Formula & Space group & System & Functional & Remark & Defect formation energy [eV] \\
\hline
MgZnSe$_2$ & Cm, No. 8 & neutral magnesium on the zinc site (site 3 of 3), 24-atom cell, chemical potentials of the pure elements & r2SCAN meta-GGA & - & -1.2 \\
Mg2Rh4SnGe & P4/mmm & neutral Mg-on-Sn antisite, 32-atom cell, from the pure elements & BEEF-vdW & doubtful: it includes the strain energy of another functional's geometry & -0.7 \\
Sc$_5$SbTe$_5$ & P-1, No. 2 & neutral tellurium monovacancy (site 1 of 3), 33-atom cell, chemical potentials of the pure elements & PET-OMat-S (machine-learned potential) & - & 3.0 \\
rhombohedral Ge4SSeTe2 & R3m & point defect Va_Te^{0} (site 1 of 2), pure-element reservoirs, 32-atom supercell & HSE06 hybrid DFT & doubtful: it includes the strain energy of another functional's geometry & 1.8 \\
La4RhO7 & C2/m & neutral La interstitial, 36-atom cell, from the pure elements & SevenNet-l3i5 (machine-learned potential) & - & -0.6 \\
RbNaSe & P4/nmm, No. 129 & neutral interstitial selenium, 24-atom cell, chemical potentials of the pure elements & HSE06 hybrid DFT & doubtful: it includes the strain energy of another functional's geometry & 0.7 \\
Ta3Nb2C2N3 & P3m1 & neutral C-on-N antisite (next to 6 Nb), 40-atom cell, from the pure elements & r2SCAN meta-GGA & - & 2.2 \\
BeHg$_6$Te$_7$ & R3, No. 146 & neutral tellurium monovacancy (site 3 of 3), 28-atom cell, chemical potentials of the pure elements & HSE06 hybrid DFT & doubtful: it includes the strain energy of another functional's geometry & 1.6 \\
In$_3$Al$_3$P$_5$As & Pmm2, No. 25 & neutral phosphorus monovacancy (site 3 of 5), 24-atom cell, chemical potentials of the pure elements & DFT-LDA & doubtful: it includes the strain energy of another functional's geometry & 4.0 \\
YbNi4P2 & P42/mnm & neutral P vacancy, 28-atom cell, from the pure elements & r2SCAN meta-GGA & - & 3.4 \\
SrPbCdO$_2$Cl$_2$ & Cm, No. 8 & neutral strontium monovacancy, 28-atom cell, chemical potentials of the pure elements & DFT (PBEsol) & - & 8.3 \\
Hf$_{10}$Ge$_7$ & P-31m, No. 162 & neutral hafnium monovacancy (site 2 of 3), 34-atom simulation cell, Ge-rich chemical potentials & r2SCAN meta-GGA & - & 0.8 \\
SrPtAl$_6$ & P4/mmm, No. 123 & neutral strontium monovacancy, 32-atom cell, chemical potentials of the pure elements & DFT (PBEsol) & doubtful & 3.0 \\
In$_2$GaAl$_4$P$_7$ & Cm, No. 8 & neutral gallium on the aluminum site (site 3 of 4), 28-atom cell, chemical potentials of the pure elements & HSE06 hybrid DFT & doubtful: it includes the strain energy of another functional's geometry & 0.5 \\
Y$_2$BiTe & R-3m, No. 166 & neutral tellurium monovacancy, 28-atom cell, chemical potentials of the pure elements & HSE06 hybrid DFT & doubtful: it includes the strain energy of another functional's geometry & 4.0 \\
monoclinic barium carbonate & - & neutral copper interstitial, 40-atom cell, chemical potentials of the pure elements & SCAN+rVV10 & doubtful: it includes the strain energy of another functional's geometry & 4.1 \\
BaAlGe & P-6m2 & neutral Al vacancy, 24-atom cell, from the pure elements & DFT-LDA & doubtful: it includes the strain energy of another functional's geometry & 1.2 \\
Li$_2$VF$_6$ & P4$_2$/mnm, No. 136 & neutral interstitial lithium, 36-atom cell, chemical potentials of the pure elements & DFT (PBEsol) & - & -2.7 \\
Cs$_2$FeNiC$_6$N$_6$ & Fm-3m, No. 225 & neutral nitrogen on the carbon site, 32-atom cell, chemical potentials of the pure elements & HSE06 hybrid DFT & doubtful: it includes the strain energy of another functional's geometry & 1.8 \\
B2 RhGa & Pm-3m, No. 221 & neutral rhodium monovacancy, 32-atom simulation cell, Rh-rich chemical potentials & PET-MAD-S 1.6 (machine-learned potential) & - & 1.2 \\
Hf$_3$Zr$_3$ZnBi$_2$ & P31m, No. 157 & neutral zinc on the zirconium site, 27-atom cell, chemical potentials of the pure elements & r2SCAN meta-GGA & - & 2.0 \\
IrAsTe & Pmn21 & neutral As vacancy, 24-atom cell, from the pure elements & vdW-DF-cx & doubtful: it includes the strain energy of another functional's geometry & 3.6 \\
Mg$_3$Pd$_4$Al & I4/mmm, No. 139 & neutral aluminum on the palladium site, 32-atom cell, chemical potentials of the pure elements & r2SCAN meta-GGA & - & 1.4 \\
CaPdNi$_2$ & R-3m, No. 166 & neutral nickel monovacancy, 36-atom cell, chemical potentials of the pure elements & r2SCAN+rVV10 & doubtful: it includes the strain energy of another functional's geometry & 1.2 \\